Calculated properties

Within DFT-PBEsol, orthorhombic MnCo₂Pb₃ (Cmmm) is found to have an isotropic aggregate V_P of 3.640 km/s, a polycrystalline shear wave velocity of 1.927 km/s and a Debye temperature derived from elastic moduli of 241.4 K. cubic Hf₃InB (Pm-3m) was studied in PET-MAD-S 1.6 (machine-learned potential), where its isotropic aggregate V_P equals 4.341 km/s, its polycrystalline shear wave velocity equals 2.422 km/s and its Debye temperature derived from elastic moduli equals 299.5 K. monoclinic ordered SiSe₀.₅S₁.₅ (C2) was studied in DFT-PBEsol, where its isotropic aggregate V_P equals 4.214 km/s, its polycrystalline shear wave velocity equals 2.540 km/s and its Debye temperature derived from elastic moduli equals 295.6 K. cubic Y₃ScPt₄Sb₄ (P-43m) was studied in DFT-PBEsol, where its isotropic aggregate V_P equals 4.397 km/s, its polycrystalline shear wave velocity equals 2.379 km/s and its Debye temperature derived from elastic moduli equals 279.4 K. Within DFT-PBEsol, monoclinic Na₂CdGeSe₃S (Cm) is found to have an isotropic aggregate V_P of 3.156 km/s, a polycrystalline shear wave velocity of 1.641 km/s and a Debye temperature derived from elastic moduli of 192.5 K. monoclinic AlGaPSb (Cc) was studied in DFT (LDA), where its isotropic aggregate V_P equals 5.371 km/s, its polycrystalline shear wave velocity equals 3.089 km/s and its Debye temperature derived from elastic moduli equals 356.2 K. cubic W₆PtGa (Pm-3) was studied in DFT-PBEsol, where its isotropic aggregate V_P equals 5.126 km/s, its polycrystalline shear wave velocity equals 2.748 km/s and its Debye temperature derived from elastic moduli equals 367.7 K. Within DFT (r2SCAN), monoclinic Ta₃Ge₅As (C2) is found to have an isotropic aggregate V_P of 5.256 km/s, a polycrystalline shear wave velocity of 3.167 km/s and a Debye temperature derived from elastic moduli of 412.7 K.